DFT results

formula, case, theory, remark, result
"NiGe(001)/Ge(001), Cl interstitial at the interface", 1.03×10¹⁴ atoms/cm², HSE06, another sort of site lies lower; the contact is strongly strained; an idealized interface; the same calculation in r2SCAN failed its lab check, "energy relative to the main interface site (as an interstitial, in the interior of Ge) 2.49 eV; energy relative to the main interface site (as an interstitial, in the interface) 0.00 eV; energy relative to the main interface site (in place of Ge, in the first atomic layer of Ge) -0.07 eV; energy relative to the main interface site (as an interstitial, in the interior of NiGe) 3.65 eV"
GaAs0.875P0.125/Al0.3125Ga0.6875As on GaAs(110), -, HSE06 + spin-orbit coupling, -, electron barrier from the first layer into the second 0.194 eV; hole barrier from the first layer into the second 0.139 eV; theoretical first layer's gap 1.387 eV; theoretical second layer's gap 1.719 eV
orthorhombic Ba2ZnBi2(010)/hexagonal CdS(11-20) heterojunction, -, r2SCAN+rVV10 with HSE06 band edges, -, valence offset (film less substrate) 1.83 eV; conduction offset (film less substrate) -0.33 eV
In(101)/baddeleyite-structured HfO2(001) interface, -, r2SCAN+rVV10 with HSE06 band edges, -, electron barrier 1.38 eV
hexagonal VB2(10-11) on an orthorhombic ZnSb(001) substrate, -, r2SCAN+rVV10, -, shortest distance across 2.08 Å; interface dipole 0.48 eV
I4/mmm VNi3(001) on P2/c ScNbO4(010), -, r2SCAN+rVV10, this method failed a lab check: work of separation, work of separation 2.46 J/m²
interface between Hf4CuSi4 and 3C-SiC(110), -, r²SCAN, -, interface energy 1.60 J/m²
a-Hf0.9Ca0.1O1.16N0.5/4H-SiC heterojunction, -, r2SCAN with hybrid band edges, a learned potential made the glass, hole barrier 1.158 eV
hexagonal CdS(10-10)/stannite-type Ag2ZnSnS4(103) heterojunction, -, r2SCAN+rVV10 with HSE06 band edges, -, valence offset (film less substrate) -0.72 eV; conduction offset (film less substrate) 0.15 eV
tetragonal AgInS2(110)/cubic CuBr(110) heterojunction, -, HSE06, not checked against measurements, valence offset (film less substrate) -0.75 eV; conduction offset (film less substrate) -1.47 eV
P3121 Te(10-10) on F-43m CdSe(110), -, r2SCAN+rVV10 with HSE06 band edges, -, valence offset (film less substrate) 0.83 eV; conduction offset (film less substrate) -0.15 eV
C2/m Ni3Sn4(100) on P4/mmm FePd(001), -, r2SCAN+rVV10, -, work of separation 3.24 J/m²; shortest distance across 2.32 Å; contact potential 0.00 eV